We ran r2SCAN on half-Heusler ScPdSb [F4̄3m, #216] and found that its theoretical density is 7.08 g cm⁻³ and its E_hull (compound itself excluded from the hull) is -191 meV atom⁻¹. When orthorhombic HgCdTi₂O₆ [Pmn2₁, #31] is calculated with r2SCAN, the theoretical density is 7.46 g cm⁻³, the E_hull (compound itself excluded from the hull) is 54 meV atom⁻¹ and the cohesive energy per atom is 5.09 eV per atom. We ran r2SCAN on CsCl-type SmZn and found that its theoretical density is 7.56 g cm⁻³, its E_hull (compound itself excluded from the hull) is -19 meV atom⁻¹ and its density of states at the Fermi energy is 1.14 per eV per atom. When antiperovskite Ca3PbO [Pm-3m] is calculated with r2SCAN+rVV10, the theoretical density is 5.10 g cm⁻³, the E_hull (compound itself excluded from the hull) is -56 meV atom⁻¹ and the cohesive energy per atom is 4.32 eV per atom. We ran r2SCAN+rVV10 on rhombohedral SnI₃F [R3m, #160] and found that its theoretical density is 4.57 g cm⁻³ and its cohesive energy per atom is 2.69 eV per atom. When ZnNbVO6 [Cm] is calculated with r2SCAN+rVV10, the theoretical density is 4.92 g cm⁻³, the E_hull (compound itself excluded from the hull) is 48 meV atom⁻¹ and the cohesive energy per atom is 5.87 eV per atom. We ran r2SCAN+rVV10 on orthorhombic Ca₂CuZn [Pmma, #51] and found that its theoretical density is 3.55 g cm⁻³, its E_hull (compound itself excluded from the hull) is 7 meV atom⁻¹, its cohesive energy per atom is 2.72 eV per atom and its density of states at the Fermi energy is 0.62 per eV per atom. When CrVO4 [Cmmm] is calculated with r2SCAN, the theoretical density is 4.82 g cm⁻³, the E_hull (compound itself excluded from the hull) is 69 meV atom⁻¹, the cohesive energy per atom is 5.68 eV per atom and the density of states at the Fermi energy is 0.33 per eV per atom. We ran r2SCAN on orthorhombic K₆Cu₂SnAs₄ [I222, #23] and found that its theoretical density is 3.26 g cm⁻³, its E_hull (compound itself excluded from the hull) is 78 meV atom⁻¹ and its cohesive energy per atom is 2.55 eV per atom. When OsSb2 (Pnnm) is measured, the density is 11.291 g/cm³ (loellingite). When marcasite-type OsSb₂ is calculated with r2SCAN, the theoretical density is 11.07 g cm⁻³, the E_hull (compound itself excluded from the hull) is -61 meV atom⁻¹ and the cohesive energy per atom is 4.46 eV per atom. When monoclinic TlInS₂ is calculated with r2SCAN+rVV10, the theoretical density is 5.90 g cm⁻³, the E_hull (compound itself excluded from the hull) is 35 meV atom⁻¹ and the cohesive energy per atom is 3.47 eV per atom. We ran r2SCAN+rVV10 on NbOBr3 [Ama2] and found that its theoretical density is 4.14 g cm⁻³, its E_hull (compound itself excluded from the hull) is 99 meV atom⁻¹ and its cohesive energy per atom is 4.28 eV per atom. When orthorhombic BaNiIn₂ [Cmcm, #63] is calculated with r2SCAN, the theoretical density is 6.59 g cm⁻³, the cohesive energy per atom is 3.22 eV per atom and the density of states at the Fermi energy is 0.75 per eV per atom. We ran r2SCAN+rVV10 on orthorhombic NbMo₂Si₆ [Fmmm, #69] and found that its theoretical density is 6.10 g cm⁻³, its E_hull (compound itself excluded from the hull) is 51 meV atom⁻¹, its cohesive energy per atom is 5.76 eV per atom and its density of states at the Fermi energy is 0.30 per eV per atom. We ran r2SCAN+rVV10 on trigonal CsHgBr₃ [P3₁21, #152] and found that its theoretical density is 5.30 g cm⁻³, its E_hull (compound itself excluded from the hull) is -10 meV atom⁻¹ and its cohesive energy per atom is 2.38 eV per atom. When rhombohedral Y₂Rh₃Ga [R3̄m, #166] is calculated with r2SCAN+rVV10, the theoretical density is 8.78 g cm⁻³, the E_hull (compound itself excluded from the hull) is -21 meV atom⁻¹, the cohesive energy per atom is 5.77 eV per atom and the density of states at the Fermi energy is 0.45 per eV per atom. When tetragonal PaRuPd₂ [P4/mmm, #123] is calculated with PBEsol, the theoretical density is 13.71 g cm⁻³ and the density of states at the Fermi energy is 0.62 per eV per atom. We ran r2SCANh on orthorhombic Sc₃RuC₄ [Immm, #71] and found that its theoretical density is 5.15 g cm⁻³. In experiments on Na2CO3 (C2/m), the density is 2.533 g/cm³ and the cohesive energy is 2809.5 kJ/mol (298 K). When Na2CO3 [Pmmn] is calculated with r2SCAN, the theoretical density is 2.25 g cm⁻³, the E_hull (compound itself excluded from the hull) is 20 meV atom⁻¹ and the cohesive energy per atom is 4.91 eV per atom. When orthorhombic Pt₂InSb [Pmma, #51] is calculated with r2SCAN, the theoretical density is 12.75 g cm⁻³, the E_hull (compound itself excluded from the hull) is -7 meV atom⁻¹, the cohesive energy per atom is 4.65 eV per atom and the density of states at the Fermi energy is 0.33 per eV per atom. When CaTc2Ge2 [I4/mmm] is calculated with PBE, the theoretical density is 6.84 g cm⁻³, the E_hull (compound itself excluded from the hull) is 69 meV atom⁻¹, the cohesive energy per atom is 4.90 eV per atom and the density of states at the Fermi energy is 0.76 per eV per atom. When SiOTe [Cmc21] is calculated with r2SCAN+rVV10, the theoretical density is 3.96 g cm⁻³, the E_hull (compound itself excluded from the hull) is 128 meV atom⁻¹ and the cohesive energy per atom is 4.83 eV per atom. We ran r2SCAN on tetragonal Li₄Si [I4/m, #87] and found that its theoretical density is 1.20 g cm⁻³, its E_hull (compound itself excluded from the hull) is 16 meV atom⁻¹, its cohesive energy per atom is 2.42 eV per atom and its density of states at the Fermi energy is 0.12 per eV per atom. We ran r2SCAN on cubic InSn [P2₁3, #198] and found that its theoretical density is 6.94 g cm⁻³, its cohesive energy per atom is 2.73 eV per atom and its density of states at the Fermi energy is 0.542 per eV per atom.